crystal	system	functional	remark	binding energy relative to interstitial F 3.7 Å into amorphous Al₂O₃, bound positive, Fermi level at the amorphous InGaZn₄O₇ valence band edge [eV]	Eb (positive if bound) vs. interstitial F 3.7 Å into amorphous Al₂O₃, EF at mid-gap of amorphous InGaZn₄O₇ [eV]	binding energy versus interstitial F 3.7 Å into amorphous Al₂O₃, positive if bound, n-type limit with EF at the a-InGaZn₄O₇ CBM [eV]
V_O + F near the interface of a-Al₂O₃ on a-InGaZn₄O₇	0.4 Å deep in a-Al₂O₃, measured from interface 2	DFT-r2SCAN	one site in one model; a nearby site is lower; a lower state of another sort isn't counted; includes a wider rearrangement of the stack; an unsure charge correction; a lower structure may be missing; not checked against measurements	2.23	2.23	2.23